Computed values

Within HSE06, rhombohedral NaCuNi₃O₈ [R-3m] is found to have a largest atomic magnetic moment of 1.10 μB, a net magnetization of 0.00 T and an E(lowest non-FM order) − E(FM) of -20 meV per magnetic atom. monoclinic KCu₂H₃S₂O₁₀ [C2/m] was studied in r2SCAN, where its largest atomic magnetic moment equals 0.71 μB, its net magnetization equals 0.00 T and its E(lowest non-FM order) − E(FM) equals -2 meV per magnetic atom.